Calculated properties

Calculations on CsRbAu₂O₄ [No. 38] (at 3 GPa) with AM05 (remark: without LO-TO splitting) yield a highest zone-center phonon frequency of 603 cm-1.
With GGA-PBEsol, we obtain for Zn₂As₂O₇ (zinc pyroarsenate) [No. 12] (in the Mn₂As₂O₇ lattice) (remark: without LO-TO splitting) a highest zone-center phonon frequency of 909 cm-1.
With HSEsol+SOC, we obtain for BaLa₂O₃ [No. 164] (remark: without LO-TO splitting) a highest zone-center phonon frequency of 345 cm-1.
Calculations on ordered Cs₀.₅Li₀.₅I [No. 129] (uniaxial strain ∥ [001]: +1.5%) with GAM (remark: without LO-TO splitting) yield a highest zone-center phonon frequency of 319 cm-1.
Calculations on CMo2 [P-3m1] with GGA-PBEsol (remark: without LO-TO splitting) yield a highest zone-center phonon frequency of 627 cm-1.
Calculations on TiNiAl₂ [No. 123] with GGA-PBEsol (remark: without LO-TO splitting) yield a highest zone-center phonon frequency of 404 cm-1.
Calculations on Be₃MgSeTe₃ [No. 160] with HSE (remark: without LO-TO splitting) yield a highest zone-center phonon frequency of 542 cm-1.
With r²SCAN, we obtain for LiVTe₂ [No. 194] (remark: without LO-TO splitting) a highest zone-center phonon frequency of 332 cm-1.